Within hybrid DFT (HSE06), Hf on Si's site next to S on O's site in α-quartz SiO2 (space group P3221) (charge +3, spin 1/2, about C1 symmetry, nucleus: O with 2 Si at 1.59 to 1.64 Å, 3.01 Å from the atom with the most spin) is found to have a ¹⁷O HFC principal value A<sub>ii</sub> (lowest in magnitude) of -3.97 MHz, a ¹⁷O A-tensor eigenvalue of intermediate magnitude of -4.14 MHz, a largest-magnitude principal value of the ¹⁷O hyperfine tensor of -9.59 MHz and a core-polarization contribution to the ¹⁷O isotropic hyperfine coupling constant of 1.12 MHz.

Within hybrid DFT (HSE06), Hg<sub>Hf</sub> in baddeleyite-type hafnium oxide (charge -1, spin 1/2, about C1 symmetry, nucleus: O with 2 Hf at 2.01 to 2.07 Å and 1 Hg at 2.12 Å, 2.69 Å from the atom with the most spin) is found to have a ¹⁷O HFC principal value A<sub>ii</sub> (lowest in magnitude) of -16.0 MHz, a ¹⁷O A-tensor eigenvalue of intermediate magnitude of -17.0 MHz, a largest-magnitude principal value of the ¹⁷O hyperfine tensor of -122 MHz and a core-polarization contribution to the ¹⁷O isotropic hyperfine coupling constant of 30.1 MHz.

Within hybrid DFT (HSE06), the (Ga<sub>Al</sub>–Cl<sub>O</sub>) defect complex in sapphire (alumina) (charge +2, spin 1/2, about C1 symmetry, nucleus: O with 3 Al at 1.87 to 2.04 Å and 1 Ga at 2.11 Å, 2.64 Å from the atom with the most spin) is found to have a ¹⁷O HFC principal value A<sub>ii</sub> (lowest in magnitude) of 1.06 MHz, a ¹⁷O A-tensor eigenvalue of intermediate magnitude of 1.13 MHz, a largest-magnitude principal value of the ¹⁷O hyperfine tensor of -13.8 MHz and a core-polarization contribution to the ¹⁷O isotropic hyperfine coupling constant of 3.88 MHz.

Substitutional vanadium on the Sn site in rutile tin dioxide (charge 0, spin 1/2, about D2h symmetry, nucleus: O with 1 V at 1.97 Å and 2 Sn at 2.08 Å, 1.97 Å from the atom with the most spin, mean of 4 alike) was studied in hybrid DFT (HSE06), where its ¹⁷O HFC principal value A<sub>ii</sub> (lowest in magnitude) equals 0.80 MHz, its ¹⁷O A-tensor eigenvalue of intermediate magnitude equals 5.81 MHz, its largest-magnitude principal value of the ¹⁷O hyperfine tensor equals 9.57 MHz and its core-polarization contribution to the ¹⁷O isotropic hyperfine coupling constant equals -2.21 MHz.

Within hybrid DFT (HSE06), the (S<sub>O</sub>–Li<sub>Ga</sub>) defect complex in monoclinic gallium oxide (charge -1, spin 1/2, on the Ga site with 4 O at a mean 1.84 Å and the O site with 3 Ga at a mean 1.91 Å, about Cs symmetry, nucleus: O with 4 Ga at 1.87 to 2.09 Å, 3.03 Å from the atom with the most spin, mean of 2 alike) (remark: this charge is never the stable one) is found to have a ¹⁷O HFC principal value A<sub>ii</sub> (lowest in magnitude) of -2.55 MHz, a ¹⁷O A-tensor eigenvalue of intermediate magnitude of -2.82 MHz, a largest-magnitude principal value of the ¹⁷O hyperfine tensor of -14.4 MHz and a core-polarization contribution to the ¹⁷O isotropic hyperfine coupling constant of 2.95 MHz.

Within hybrid DFT (HSE06), the (Y<sub>Zr</sub>–N<sub>O</sub>) defect complex in zirconium silicate (space group I4<sub>1</sub>/amd, tetragonal) (charge 0, spin 1, about Cs symmetry, nucleus: O with 1 Si at 1.60 Å and 2 Zr at 2.14 to 2.28 Å, 2.7 Å from the atom with the most spin, mean of 2 alike) is found to have a ¹⁷O HFC principal value A<sub>ii</sub> (lowest in magnitude) of 0.78 MHz, a ¹⁷O A-tensor eigenvalue of intermediate magnitude of 1.22 MHz, a largest-magnitude principal value of the ¹⁷O hyperfine tensor of -7.77 MHz and a core-polarization contribution to the ¹⁷O isotropic hyperfine coupling constant of 2.35 MHz.

N on O's site next to N on O's site in monoclinic ZrO2 (space group P21/c) (charge +3, spin 1/2, on the O site with 3 Zr at a mean 2.09 Å and the O site with 3 Zr at a mean 2.09 Å, about C1 symmetry, nucleus: O with 4 Zr at 2.15 to 2.27 Å, 2.99 Å from the atom with the most spin) was studied in hybrid DFT (HSE06), where its ¹⁷O HFC principal value A<sub>ii</sub> (lowest in magnitude) equals -0.62 MHz, its ¹⁷O A-tensor eigenvalue of intermediate magnitude equals -0.65 MHz, its largest-magnitude principal value of the ¹⁷O hyperfine tensor equals -7.24 MHz and its core-polarization contribution to the ¹⁷O isotropic hyperfine coupling constant equals 1.66 MHz.

Within hybrid DFT (HSE06), Ga on Mg's site next to a vacancy of Mg in MgO (space group Fm-3m) (charge +2, spin 3/2, about C2v symmetry, nucleus: O with 6 Mg at 2.07 to 2.16 Å, 2.93 Å from the atom with the most spin, mean of 4 alike) is found to have a ¹⁷O HFC principal value A<sub>ii</sub> (lowest in magnitude) of 1.11 MHz, a ¹⁷O A-tensor eigenvalue of intermediate magnitude of 1.11 MHz, a largest-magnitude principal value of the ¹⁷O hyperfine tensor of -4.70 MHz and a core-polarization contribution to the ¹⁷O isotropic hyperfine coupling constant of 1.56 MHz.

The (Ge<sub>La</sub>–Ge<sub>La</sub>) defect complex in hexagonal lanthanum oxide (space group P-3m1, trigonal) (charge -1, spin 1/2, about C1 symmetry, nucleus: O with 1 Ge at 1.82 Å and 3 La at 2.55 to 2.63 Å, 1.82 Å from the atom with the most spin) was studied in hybrid DFT (HSE06) (remark: this charge is never the stable one), where its ¹⁷O HFC principal value A<sub>ii</sub> (lowest in magnitude) equals -29.8 MHz, its ¹⁷O A-tensor eigenvalue of intermediate magnitude equals -29.9 MHz, its largest-magnitude principal value of the ¹⁷O hyperfine tensor equals -75.9 MHz and its core-polarization contribution to the ¹⁷O isotropic hyperfine coupling constant equals 12.1 MHz.

The (v<sub>O</sub>–N<sub>O</sub>) defect complex in cubic yttrium oxide (space group Ia-3, cubic) (charge 0, spin 1/2, about C1 symmetry, nucleus: O with 4 Y at 2.23 to 2.30 Å, 2.23 Å from the atom with the most spin) was studied in hybrid DFT (HSE06), where its ¹⁷O HFC principal value A<sub>ii</sub> (lowest in magnitude) equals -6.20 MHz, its ¹⁷O A-tensor eigenvalue of intermediate magnitude equals -6.24 MHz, its largest-magnitude principal value of the ¹⁷O hyperfine tensor equals -10.9 MHz and its core-polarization contribution to the ¹⁷O isotropic hyperfine coupling constant equals 1.13 MHz.

Mo on In's site next to N on O's site in bixbyite In2O3 (space group Ia-3) (charge +1, spin 1/2, on the In site with 6 O at a mean 2.19 Å, about C1 symmetry, nucleus: O with 1 Mo at 2.00 Å and 3 In at 2.27 Å, 2.0 Å from the atom with the most spin) was studied in hybrid DFT (HSE06), where its ¹⁷O HFC principal value A<sub>ii</sub> (lowest in magnitude) equals 2.91 MHz, its ¹⁷O A-tensor eigenvalue of intermediate magnitude equals 4.02 MHz, its largest-magnitude principal value of the ¹⁷O hyperfine tensor equals -14.8 MHz and its core-polarization contribution to the ¹⁷O isotropic hyperfine coupling constant equals 3.69 MHz.

Within hybrid DFT (HSE06), Y<sub>Ti</sub> in anatase titanium dioxide (space group I4<sub>1</sub>/amd, tetragonal) (charge 0, spin 1/2, about C2v symmetry, nucleus: O with 3 Ti at 1.91 to 2.00 Å, 2.67 Å from the atom with the most spin, mean of 4 alike) (remark: a lower, rearranged state exists) is found to have a ¹⁷O HFC principal value A<sub>ii</sub> (lowest in magnitude) of -3.19 MHz, a ¹⁷O A-tensor eigenvalue of intermediate magnitude of -3.29 MHz, a largest-magnitude principal value of the ¹⁷O hyperfine tensor of -22.3 MHz and a core-polarization contribution to the ¹⁷O isotropic hyperfine coupling constant of 5.20 MHz.

Within hybrid DFT (HSE06), the (N<sub>O</sub>–As<sub>Ge</sub>) defect complex in rutile germanium dioxide (charge +1, spin 1/2, about Cs symmetry, nucleus: O with 3 Ge at 1.87 to 1.91 Å, 2.69 Å from the atom with the most spin, mean of 2 alike) is found to have a ¹⁷O HFC principal value A<sub>ii</sub> (lowest in magnitude) of -1.68 MHz, a ¹⁷O A-tensor eigenvalue of intermediate magnitude of -1.97 MHz, a largest-magnitude principal value of the ¹⁷O hyperfine tensor of -12.2 MHz and a core-polarization contribution to the ¹⁷O isotropic hyperfine coupling constant of 2.42 MHz.

Within hybrid DFT (HSE06), the (v<sub>O</sub>–Mg<sub>Ti</sub>) defect complex in tetragonal strontium titanate (space group I4/mcm, tetragonal) (charge +1, spin 1/2, on the O site with 4 Sr and 2 Ti at a mean 2.49 Å, about C1 symmetry, nucleus: O with 2 Ti at 1.87 to 2.07 Å and 3 Sr at 2.60 to 3.04 Å, 2.69 Å from the atom with the most spin) (remark: this charge is never the stable one; some of the distortion may be the host's own) is found to have a ¹⁷O HFC principal value A<sub>ii</sub> (lowest in magnitude) of 1.20 MHz, a ¹⁷O A-tensor eigenvalue of intermediate magnitude of 2.01 MHz, a largest-magnitude principal value of the ¹⁷O hyperfine tensor of -6.57 MHz and a core-polarization contribution to the ¹⁷O isotropic hyperfine coupling constant of 2.09 MHz.

The (O<sub>i</sub>–Ti<sub>Si</sub>) defect complex in 4H-silicon carbide (4H polytype, charge -1, spin 1/2, on the quasi-cubic site of Si, about Cs symmetry, nucleus: O with 1 C at 1.40 Å, 1 Si at 1.62 Å and 1 Ti at 1.95 Å, part of the defect, 1.95 Å from the atom with the most spin) was studied in hybrid DFT (HSE06) (remark: this charge is never the stable one; sensitive to the k-mesh), where its ¹⁷O HFC principal value A<sub>ii</sub> (lowest in magnitude) equals -20.0 MHz, its ¹⁷O A-tensor eigenvalue of intermediate magnitude equals -20.2 MHz, its largest-magnitude principal value of the ¹⁷O hyperfine tensor equals -22.7 MHz and its core-polarization contribution to the ¹⁷O isotropic hyperfine coupling constant equals -0.40 MHz.

Al on Si's site next to interstitial H in HfSiO4 (space group I41/amd) (charge +1, spin 1/2, about C1 symmetry, nucleus: O with 1 Si at 1.63 Å and 2 Hf at 2.12 to 2.33 Å, 2.67 Å from the atom with the most spin) was studied in hybrid DFT (HSE06), where its ¹⁷O HFC principal value A<sub>ii</sub> (lowest in magnitude) equals 0.73 MHz, its ¹⁷O A-tensor eigenvalue of intermediate magnitude equals 0.91 MHz, its largest-magnitude principal value of the ¹⁷O hyperfine tensor equals -30.5 MHz and its core-polarization contribution to the ¹⁷O isotropic hyperfine coupling constant equals 8.51 MHz.